Computed values

* orthorhombic Cs2(OH)2·H2O (No. 25): r2SCAN+rVV10 mass density 3.93 g cm⁻³, energy above the convex hull of competing phases 34 meV per atom, cohesive energy 3.51 eV per atom
* monoclinic Ge5As2S8 (No. 8), without spin polarization: r2SCAN+rVV10 mass density 3.88 g cm⁻³, cohesive energy 3.59 eV per atom
* Tl4U3O11 (C2/m): r2SCAN meta-GGA mass density 8.69 g cm⁻³, cohesive energy 5.58 eV per atom
* trigonal Cs2Se (cesium selenide) (No. 164): rev-vdW-DF2 mass density 4.03 g cm⁻³; vs lab value: Cs2Se (phase not stated): density = 4.39 g/cm³ (pycnometric)
* rhombohedral Sr8Ca2O9 (No. 166): r2SCAN meta-GGA mass density 4.52 g cm⁻³, energy above the convex hull of competing phases 56 meV per atom, cohesive energy 5.13 eV per atom, electronic density of states at the Fermi level N(E_F) 0.10 per eV per atom
* rhombohedral Rb2Fe2OCl6 (No. 166): r2SCAN+U mass density 2.20 g cm⁻³
* tetragonal LaIr2AlSi (No. 129): DFT (PBE) mass density 10.47 g cm⁻³, energy above the convex hull of competing phases -34 meV per atom, cohesive energy 6.37 eV per atom, electronic density of states at the Fermi level N(E_F) 0.63 per eV per atom
* hexagonal BaPoO3 (No. 186): r2SCAN meta-GGA mass density 4.97 g cm⁻³, energy above the convex hull of competing phases 174 meV per atom, cohesive energy 4.32 eV per atom
* MnCr2O6 (P42/mnm): r2SCAN+U mass density 5.00 g cm⁻³, electronic density of states at the Fermi level N(E_F) 0.092 per eV per atom
* tetragonal RuVO4 (No. 109): r2SCAN+U mass density 5.85 g cm⁻³, energy above the convex hull of competing phases 18 meV per atom, electronic density of states at the Fermi level N(E_F) 0.24 per eV per atom
* RhPS (Pmn21): r2SCAN meta-GGA mass density 5.91 g cm⁻³, cohesive energy 4.77 eV per atom; vs lab value: RhPS (pyrite type): density = 6.14 g/cm³ (298 K, X-ray density)
* cubic Ca3SbCl3 (No. 221): r2SCAN+rVV10 mass density 2.79 g cm⁻³, energy above the convex hull of competing phases 75 meV per atom, cohesive energy 4.10 eV per atom